DFT results

[PET-OMat-S (machine-learned potential)] SSeTe₂Zn₄ (P3m1), superlattice period 1 + 1: C44 = 18.71 GPa
[PET-MAD-S 1.6 (machine-learned potential)] HfMo₂N₄Zr (P6̄m2), superlattice period 1 + 1: C44 = 140.5 GPa, Poisson's ratio (Voigt–Reuss–Hill average) = 0.223, longitudinal wave speed cL in a polycrystal = 6.581 km/s, transverse sound velocity vt of the polycrystalline aggregate = 3.929 km/s, Debye temperature from elastic wave velocities = 582.4 K
[SevenNet-0 (machine-learned potential)] Cu₃IrNiPt (P3m1), superlattice period 1 + 1: C44 = 45.25 GPa, maximum zone-centre phonon frequency ω_max of the modelled cell = 246.9 cm^-1, Poisson's ratio (Voigt–Reuss–Hill average) = 0.370, longitudinal wave speed cL in a polycrystal = 4.340 km/s, transverse sound velocity vt of the polycrystalline aggregate = 1.972 km/s, Debye temperature from elastic wave velocities = 280.1 K
[SevenNet-0 (machine-learned potential)] AlAsB₂P₂ (I4̄m2): C44 = 47.66 GPa, maximum zone-centre phonon frequency ω_max of the modelled cell = 665.4 cm^-1
[MACE-MPA-0 (machine-learned potential)] Mg₄SSe₂Te (I4̄2m): C44 = 25.18 GPa, maximum zone-centre phonon frequency ω_max of the modelled cell = 299.0 cm^-1
[GFN1-xTB (tight binding)] MoS₄Ti (P6̄m2) (remark: doubtful: it relaxed to a cell whose proportions differ from the given one's by over 8%): C44 = 3.66 GPa
[MACE-MPA-0 (machine-learned potential)] CdHgTe₄Zn₂ (P3m1), superlattice period 1 + 1: C44 = 13.37 GPa
[PBE+D3(BJ)] 1T-HfSe2 (P-3m1): C44 = 14.77 GPa, Poisson's ratio (Voigt–Reuss–Hill average) = 0.205
[PET-MAD-S 1.6 (machine-learned potential)] AlB₂InSb₄ (P4̄m2), superlattice period 1 + 1: C44 = 48.00 GPa
[DFT-PBEsol] Au₃BrPRb (P3m1): C44 = 9.27 GPa, maximum zone-centre phonon frequency ω_max of the modelled cell = 378.7 cm^-1
[MACE-MPA-0+D3(BJ) (machine-learned potential)] BaO₆SnSrZr (P4/mmm), superlattice period 2 + 2: C44 = 75.05 GPa, Poisson's ratio (Voigt–Reuss–Hill average) = 0.254, longitudinal wave speed cL in a polycrystal = 6.581 km/s, transverse sound velocity vt of the polycrystalline aggregate = 3.780 km/s, Debye temperature from elastic wave velocities = 513.2 K
[MEAM (force field)] FeMnNi₂ (P6̄m2), superlattice period 1 + 1: C44 = 57.33 GPa, Poisson's ratio (Voigt–Reuss–Hill average) = 0.326, longitudinal wave speed cL in a polycrystal = 5.636 km/s, transverse sound velocity vt of the polycrystalline aggregate = 2.864 km/s, Debye temperature from elastic wave velocities = 422.2 K
[PBE+D3(BJ)] CdI2-type hafnium disulfide: C44 = 12.78 GPa, Poisson's ratio (Voigt–Reuss–Hill average) = 0.212
[PBE+D3(BJ)] WS2 (P63/mmc): C44 = 21.89 GPa, Poisson's ratio (Voigt–Reuss–Hill average) = 0.200
[PET-OMat-S (machine-learned potential)] FeHgSb2 (P-3m1): C44 = 22.12 GPa, maximum zone-centre phonon frequency ω_max of the modelled cell = 182.4 cm^-1, Poisson's ratio (Voigt–Reuss–Hill average) = 0.272, longitudinal wave speed cL in a polycrystal = 2.861 km/s, transverse sound velocity vt of the polycrystalline aggregate = 1.602 km/s, Debye temperature from elastic wave velocities = 188.7 K
[GFN1-xTB (tight binding)] GeSi₂ (I4₁/amd): C44 = 49.98 GPa, Poisson's ratio (Voigt–Reuss–Hill average) = 0.277, calculated Vickers hardness (empirical relation) = 6.200 GPa, longitudinal wave speed cL in a polycrystal = 6.523 km/s, transverse sound velocity vt of the polycrystalline aggregate = 3.624 km/s, Debye temperature from elastic wave velocities = 423.8 K
[PET-OMAD-S+D3(BJ) (machine-learned potential)] HfSSe (P3̄m1), superlattice period 4 + 4: C44 = 22.65 GPa, Poisson's ratio (Voigt–Reuss–Hill average) = 0.206
[PET-OMAD-S (machine-learned potential)] MoSSeTi (P3m1): C44 = 157.4 GPa
[PET-OMAD-S (machine-learned potential)] HgMgPtSi (P6₃mc): C44 = 38.48 GPa
[PET-OMat-S (machine-learned potential)] SnCdSeS (R-3m), 2 + 2 superlattice: C44 = 23.69 GPa
[PET-OMAD-S (machine-learned potential)] Be₂Ge₂NbY (P3̄m1): C44 = 113.3 GPa, maximum zone-centre phonon frequency ω_max of the modelled cell = 614.0 cm^-1
[PET-MAD-S 1.6 (machine-learned potential)] C₄Cs₄PdPt (P3̄m1), superlattice period 1 + 1: C44 = 3.77 GPa, Poisson's ratio (Voigt–Reuss–Hill average) = 0.346
[PET-OMat-S (machine-learned potential)] Zn4S2TeSe (P-4m2), 1 + 1 superlattice: C44 = 35.36 GPa
[DFT-PBEsol] anatase titanium dioxide: C44 = 46.87 GPa
[PET-OMAD-S (machine-learned potential)] Al₄CuNbRuTi (P4̄m2), superlattice period 2 + 2: C44 = 35.32 GPa
[MACE-MPA-0 (machine-learned potential)] aluminum monoxycarbide (Al₂CO) (R3m): C44 = 72.95 GPa, maximum zone-centre phonon frequency ω_max of the modelled cell = 729.3 cm^-1
[DFT-PBEsol] Si₂Sn (I4₁/amd) (remark: doubtful): C44 = 53.46 GPa, Poisson's ratio (Voigt–Reuss–Hill average) = 0.256, calculated Vickers hardness (empirical relation) = 6.192 GPa, longitudinal wave speed cL in a polycrystal = 5.613 km/s, transverse sound velocity vt of the polycrystalline aggregate = 3.215 km/s, Debye temperature from elastic wave velocities = 366.6 K
[MACE-MPA-0 (machine-learned potential)] Ru₂TaTi (P4/mmm): C44 = 66.96 GPa, maximum zone-centre phonon frequency ω_max of the modelled cell = 269.2 cm^-1
[SevenNet-l3i5 (machine-learned potential)] GeHfO₈SiZr (I4̄), superlattice period 1 + 1: C44 = 70.24 GPa, maximum zone-centre phonon frequency ω_max of the modelled cell = 811.2 cm^-1, Poisson's ratio (Voigt–Reuss–Hill average) = 0.327, longitudinal wave speed cL in a polycrystal = 7.096 km/s, transverse sound velocity vt of the polycrystalline aggregate = 3.597 km/s, Debye temperature from elastic wave velocities = 550.7 K
[SevenNet-l3i5+D3(BJ) (machine-learned potential)] AgF₄Y (R3̄m): C44 = 13.95 GPa, maximum zone-centre phonon frequency ω_max of the modelled cell = 426.2 cm^-1
[PET-MAD-S 1.6 (machine-learned potential)] In₂PSb (P4̄m2): C44 = 32.29 GPa, maximum zone-centre phonon frequency ω_max of the modelled cell = 278.9 cm^-1
[rev-vdW-DF2] HfZrS2Se2 (P3m1), 1 + 1 superlattice: C44 = 12.28 GPa